{"formula": "Y2CrMnO6", "sg": "P21/c, monoclinic", "case": "neutral Mn-on-Y antisite, 40-atom cell, from the pure elements", "xc": "DFT-r2SCAN", "remark": "not the ground state", "defect formation energy [eV]": 5.43}
{"formula": "ScZrSnC (scandium zirconium tin carbide)", "sg": "P-6m2, No. 187", "case": "point defect Sc_Zr×, 32-atom simulation cell, with respect to the elemental phases", "xc": "PET-OMAD-S (machine-learned potential)", "defect formation energy [eV]": 0.31}
{"formula": "Sc4PdGa3", "sg": "P4/mmm", "case": "neutral Sc vacancy (14-fold site), 32-atom cell, from the pure elements", "xc": "TM", "remark": "doubtful: it includes the strain energy of another functional's geometry", "defect formation energy [eV]": 2.31}
{"formula": "Ni2HfGe2 (nickel hafnium germanide)", "sg": "P4/nmm, No. 129", "case": "point defect v_Ni× (5-fold site), 40-atom simulation cell, with respect to the elemental phases", "xc": "PET-OMat-S (machine-learned potential)", "defect formation energy [eV]": 0.89}
{"formula": "GeSiC", "sg": "P1, No. 1", "case": "point defect Si_C× (site 4 of 4), 48-atom simulation cell, with respect to the elemental phases", "xc": "r²SCAN+rVV10+SOC", "remark": "doubtful: it includes the strain energy of another functional's geometry", "defect formation energy [eV]": -0.70}
{"formula": "ZrFeCo4 intermetallic", "sg": "F-43m, No. 216", "case": "point defect v_Fe×, 24-atom simulation cell, with respect to the elemental phases", "xc": "MACE-MPA-0 (machine-learned potential)", "defect formation energy [eV]": 1.64}
{"formula": "Pt2AgGa2 intermetallic", "sg": "P4/mbm, No. 127", "case": "point defect v_Pt×, 30-atom simulation cell, with respect to the elemental phases", "xc": "mBEEF", "remark": "doubtful: it includes the strain energy of another functional's geometry", "defect formation energy [eV]": 1.80}
{"formula": "Li2In2SiS6", "sg": "Cc, No. 9", "case": "point defect Li_Si×, 44-atom simulation cell, with respect to the elemental phases", "xc": "DFT (LDA)", "remark": "doubtful: it includes the strain energy of another functional's geometry", "defect formation energy [eV]": 2.52}
{"formula": "Nb3CN2", "sg": "R32, No. 155", "case": "point defect N_C×, 48-atom simulation cell, with respect to the elemental phases", "xc": "DFT-PBEsol", "defect formation energy [eV]": -1.48}
{"formula": "Ta3Au2", "sg": "I4/mmm", "case": "neutral Au vacancy, 25-atom cell, Ta-rich", "xc": "AM05", "remark": "doubtful: it includes the strain energy of another functional's geometry", "defect formation energy [eV]": 2.15}
{"formula": "Ca3Au8Sn3 intermetallic", "sg": "P-1, No. 2", "case": "point defect Au_Sn× (8-fold site), 28-atom simulation cell, with respect to the elemental phases", "xc": "r²SCAN+SOC", "remark": "doubtful: it includes the strain energy of another functional's geometry", "defect formation energy [eV]": 0.22}
{"formula": "Zr3Pt4Sb4 (zirconium platinum antimonide)", "sg": "I-42m, No. 121", "case": "point defect v_Sb× (8-fold site), 33-atom simulation cell, with respect to the elemental phases", "xc": "MS-B86bl", "remark": "doubtful: it includes the strain energy of another functional's geometry", "defect formation energy [eV]": 4.78}